Computed values

| compound | symmetry | system | method | remark | result |
|---|---|---|---|---|---|
| ordered Sn₀.₂₅Ge₀.₅Si₀.₂₅O₂ | Cmmm, #65 | - | GGA-PBEsol | - | hole mass (harmonic mean over directions) 1.380 m_e; shear modulus (Hill average) 130.2 GPa; Young's modulus (Hill average) 328.4 GPa; Poisson's ratio (Hill average) 0.261; longitudinal speed of sound in a polycrystal 8.188 km/s |
| Y₂Sc₂AlN₅ | I4/mmm, #139 | - | GGA-PBE | doubtful: the gap is so narrow that the bands may be inverted | hole mass (harmonic mean over directions) 0.365 m_e |
| arsenopyrite (FeAsS) | - | -2% biaxial strain in the (100) plane | optB88-vdW | doubtful | hole mass (harmonic mean over directions) 1.347 m_e |
| SnC3Si | R3m | - | DFT-LDA | - | hole mass (harmonic mean over directions) 0.392 m_e |